Formula; Symmetry; measured; Functional; Formation energy [eV/atom]
AlCoTi; #107; -; DFT-PBEsol; -0.46
TlMgBiBr6; P312; -; DFT-HSE06; -1.17
CTa2Zr; #65; -; DFT-HSE06; -0.54
MoO4Sr; #141; MoO4Sr (tetragonal, I41/a): formation enthalpy -1559 kJ/mol; r2SCAN+rVV10; -2.76
AsBa3H3P2Zn3; #146; -; DFT-PBEsol; -0.75
Pb2ZrNbO6; R3m; -; rSCAN; -2.44
BaH3In3Sn3Sr2; #146; -; DFT-HSE06; -0.46
Ag2HfBr6; P-31m; -; r2SCAN+rVV10; -1.27
Hf5Pd; P4/mmm; -; vdW-DF3-opt1; -0.23
Be2Cd6Se5Te3; #156; -; DFT-HSE06; -0.62
Mn2OsC6As6; P-31m; -; SevenNet-l3i5 (machine-learned potential); 1.33
AsBi3Te6; #160; -; DFT (LDA); -0.14
GaAl2BP4; R3m; -; PET-OMat-S (machine-learned potential); -0.33
Li2TiTeO6; Fm-3m; -; DFT-PBEsol; -1.93
AsCu2LaSi; #107; -; AM05; -0.66
Cu3Pt2; #166; -; r2SCAN+D3(BJ); -0.13